When Zr4SnSi (P4/mcc) is calculated with DFT (r2SCAN), the absorption of a small sphere in water (400 to 700 nm) is 16 μm²/μm³ and the absorption of a small sphere in water (700 to 1350 nm) is 5.1 μm²/μm³.
When orthorhombic Y-Sc-Rh compound YSc$_{3}$Rh (Pmmn, no. 59) is calculated with DFT (r2SCAN), the absorption of a small sphere in water (400 to 700 nm) is 18 μm²/μm³ and the absorption of a small sphere in water (700 to 1350 nm) is 6.4 μm²/μm³.
We ran DFT (r2SCAN) on cubic Hf-Ni-Ag compound HfNi$_{4}$Ag (F$\bar{4}$3m, no. 216) and found that its absorption of a small sphere in water (400 to 700 nm) is 17 μm²/μm³ and its absorption of a small sphere in water (700 to 1350 nm) is 3.7 μm²/μm³.
We ran DFT (r2SCAN) on monoclinic Ba-Pd-Sn compound Ba$_{2}$Pd$_{2}$Sn (C2/c, no. 15) and found that its absorption of a small sphere in water (400 to 700 nm) is 24 μm²/μm³ and its absorption of a small sphere in water (700 to 1350 nm) is 6.2 μm²/μm³.
When orthorhombic vanadium tungsten boride VWB$_{2}$ (Pmc2$_{1}$, no. 26) is calculated with DFT (r2SCAN), the absorption of a small sphere in water (400 to 700 nm) is 15 μm²/μm³ and the absorption of a small sphere in water (700 to 1350 nm) is 5.3 μm²/μm³.
When PuPt5 (F-43m) is calculated with DFT (r2SCAN), the absorption of a small sphere in water (400 to 700 nm) is 13 μm²/μm³ and the absorption of a small sphere in water (700 to 1350 nm) is 3.7 μm²/μm³.
We ran DFT (r2SCAN) on orthorhombic Sr-Pt-Ag-Sn compound Sr$_{2}$PtAgSn$_{2}$ (Pmc2$_{1}$, no. 26) and found that its absorption of a small sphere in water (400 to 700 nm) is 21 μm²/μm³ and its absorption of a small sphere in water (700 to 1350 nm) is 8.4 μm²/μm³.
When SrCaAuGa (Amm2) is calculated with DFT (r2SCAN), the absorption of a small sphere in water (400 to 700 nm) is 39 μm²/μm³ and the absorption of a small sphere in water (700 to 1350 nm) is 6.8 μm²/μm³.
We ran DFT (r2SCAN) on Pd3Ge (Cmcm) and found that its absorption of a small sphere in water (400 to 700 nm) is 22 μm²/μm³ and its absorption of a small sphere in water (700 to 1350 nm) is 5.2 μm²/μm³.
We ran DFT (r2SCAN) on monoclinic La-Ru-Zn compound La$_{4}$RuZn (C2/c, no. 15) and found that its absorption of a small sphere in water (400 to 700 nm) is 18 μm²/μm³ and its absorption of a small sphere in water (700 to 1350 nm) is 6.5 μm²/μm³.
When cubic radium bismuth iridium oxide Ra$_{2}$BiIrO$_{6}$ (Fm$\bar{3}$m, no. 225) is calculated with DFT (r2SCAN), the absorption of a small sphere in water (400 to 700 nm) is 4.9 μm²/μm³ and the absorption of a small sphere in water (700 to 1350 nm) is 0.89 μm²/μm³.
We ran DFT (r2SCAN) on tetragonal V-Ru-Ir compound V$_{5}$Ru$_{2}$Ir (I4/mmm, no. 139) and found that its absorption of a small sphere in water (400 to 700 nm) is 8.1 μm²/μm³ and its absorption of a small sphere in water (700 to 1350 nm) is 3.1 μm²/μm³.
We ran r²SCAN+U on monoclinic lithium vanadium oxide Li$_{2}$V$_{6}$O$_{13}$ (C2/m, no. 12) and found that its absorption of a small sphere in water (400 to 700 nm) is 6.2 μm²/μm³ and its absorption of a small sphere in water (700 to 1350 nm) is 5.4 μm²/μm³.
When tetragonal yttrium ruthenium indium carbide Y$_{2}$RuInC (P4/mmm, no. 123) is calculated with DFT (r2SCAN), the absorption of a small sphere in water (400 to 700 nm) is 14 μm²/μm³ and the absorption of a small sphere in water (700 to 1350 nm) is 6.8 μm²/μm³.
When monoclinic ytterbium copper tungsten oxide YbCuW$_{2}$O$_{8}$ (P2/c, no. 13) is calculated with DFT (r2SCAN), the absorption of a small sphere in water (400 to 700 nm) is 5.3 μm²/μm³ and the absorption of a small sphere in water (700 to 1350 nm) is 0.61 μm²/μm³.
When Rh4CuZn5 (P4/mmm) is calculated with DFT (r2SCAN), the absorption of a small sphere in water (400 to 700 nm) is 19 μm²/μm³ and the absorption of a small sphere in water (700 to 1350 nm) is 6.4 μm²/μm³.
We ran DFT (r2SCAN) on tetragonal Ba-Au-Ga compound Ba$_{2}$Au$_{5}$Ga$_{3}$ (P$\bar{4}$m2, no. 115) and found that its absorption of a small sphere in water (400 to 700 nm) is 25 μm²/μm³ and its absorption of a small sphere in water (700 to 1350 nm) is 4.5 μm²/μm³.
We ran DFT (r2SCAN) on monoclinic palladium gallium antimonide Pd$_{3}$GaSb (P2$_{1}$/m, no. 11) and found that its absorption of a small sphere in water (400 to 700 nm) is 19 μm²/μm³ and its absorption of a small sphere in water (700 to 1350 nm) is 4.6 μm²/μm³.
When tetragonal Zr-Mn-Au compound Zr$_{3}$Mn$_{2}$Au (P4/mmm, no. 123) is calculated with DFT (r2SCAN), the absorption of a small sphere in water (400 to 700 nm) is 19 μm²/μm³ and the absorption of a small sphere in water (700 to 1350 nm) is 5.6 μm²/μm³.
When orthorhombic Ba-Ag-Zn compound Ba$_{3}$Ag$_{4}$Zn$_{4}$ (Immm, no. 71) is calculated with DFT (r2SCAN), the absorption of a small sphere in water (400 to 700 nm) is 33 μm²/μm³ and the absorption of a small sphere in water (700 to 1350 nm) is 4.7 μm²/μm³.
We ran DFT (r2SCAN) on cubic Y-Fe compound YFe$_{5}$ (F$\bar{4}$3m, no. 216) and found that its absorption of a small sphere in water (400 to 700 nm) is 14 μm²/μm³ and its absorption of a small sphere in water (700 to 1350 nm) is 3.5 μm²/μm³.
We ran DFT (r2SCAN) on BaPt2GeSb (P21/m) and found that its absorption of a small sphere in water (400 to 700 nm) is 26 μm²/μm³ and its absorption of a small sphere in water (700 to 1350 nm) is 6.3 μm²/μm³.
We ran DFT (r2SCAN) on Sr2SnSi (Amm2) and found that its absorption of a small sphere in water (400 to 700 nm) is 9.9 μm²/μm³ and its absorption of a small sphere in water (700 to 1350 nm) is 5.6 μm²/μm³.
When Re3Pd (P63/mmc) is calculated with DFT (r2SCAN), the absorption of a small sphere in water (400 to 700 nm) is 6.4 μm²/μm³ and the absorption of a small sphere in water (700 to 1350 nm) is 3.4 μm²/μm³.
When tetragonal Sr-Au-In-Ga compound Sr$_{2}$Au$_{3}$In$_{4}$Ga (P$\bar{4}$m2, no. 115) is calculated with DFT (r2SCAN), the absorption of a small sphere in water (400 to 700 nm) is 23 μm²/μm³ and the absorption of a small sphere in water (700 to 1350 nm) is 4.8 μm²/μm³.
When orthorhombic Nb-Ni-Zn compound NbNi$_{2}$Zn$_{2}$ (Cmmm, no. 65) is calculated with DFT (r2SCAN), the absorption of a small sphere in water (400 to 700 nm) is 15 μm²/μm³ and the absorption of a small sphere in water (700 to 1350 nm) is 3.6 μm²/μm³.
When CoPd2Se6 (C2/m) is calculated with r²SCAN+rVV10, the absorption of a small sphere in water (400 to 700 nm) is 14 μm²/μm³ and the absorption of a small sphere in water (700 to 1350 nm) is 4.5 μm²/μm³.
When ZrNiRuGa (F-43m) is calculated with DFT (r2SCAN), the absorption of a small sphere in water (400 to 700 nm) is 11 μm²/μm³ and the absorption of a small sphere in water (700 to 1350 nm) is 5.5 μm²/μm³.
We ran r²SCAN+rVV10 on orthorhombic Ca-Ru compound Ca$_{4}$Ru (Ibam, no. 72) and found that its absorption of a small sphere in water (400 to 700 nm) is 40 μm²/μm³ and its absorption of a small sphere in water (700 to 1350 nm) is 9.4 μm²/μm³.
We ran DFT (r2SCAN) on tetragonal Hf-Fe-Ru compound Hf$_{2}$FeRu (P4/mmm, no. 123) and found that its absorption of a small sphere in water (400 to 700 nm) is 9.3 μm²/μm³ and its absorption of a small sphere in water (700 to 1350 nm) is 5.4 μm²/μm³.
When tetragonal calcium platinum silicide Ca$_{2}$PtSi$_{2}$ (P4/mbm, no. 127) is calculated with DFT (r2SCAN), the absorption of a small sphere in water (400 to 700 nm) is 11 μm²/μm³ and the absorption of a small sphere in water (700 to 1350 nm) is 4.8 μm²/μm³.
We ran DFT (r2SCAN) on tetragonal Gd-Ru-Pt compound Gd$_{2}$RuPt (P4/mmm, no. 123) and found that its absorption of a small sphere in water (400 to 700 nm) is 17 μm²/μm³ and its absorption of a small sphere in water (700 to 1350 nm) is 4.9 μm²/μm³.